Computed values

crystal  system  method  remark  result
bare CoSi2(111), ending in a Si-Co-Si trilayer  Co atom (in C2CoNO3; bonded to N and 2 C, and to Si and Co of the surface) of reacted Co(CO)3(NO) (split into C2CoNO3 (on Co and Si) and CO (on Co)), coverage 0.91 per nm²  r2SCAN on r2SCAN+rVV10 geometries  other products may be lower  Bader charge of Co (ground state) 0.50 e; Bader charge of Co (with the core hole, counting its charge) 0.39 e; adsorbate's gain of Bader electrons with the core hole (which overstates the charge transfer) 0.83
wurtzite InN  Cu interstitial  DD-RSH-CAM  a lower state may be missing; this method missed its lab check  lowest stable charge 0.00 e
iron–copper neutral-atom pair in isolation  lowest electronic state found, unrestricted calculation  scalar-relativistic r2SCAN  -  expectation value of S² (2 Å apart) 8.79
amorphous Al2O3 with 7.2 F per nm²  surface Al atom (bonded to F and 4 O, and to C of the adsorbate; 1.8 Å below the adsorbate-free surface's top heavy atom) beside intact adsorbed CO, coverage 0.90 per nm²  HSE06 ΔSCF on r2SCAN+rVV10 geometries  its lab check passed, but had no case like this; one small patch, and a learned potential made the glass; the surface is metastable, as it has a lower form  core-level Al 2p3/2 binding-energy shift (relative to the substrate's own line) 0.80 eV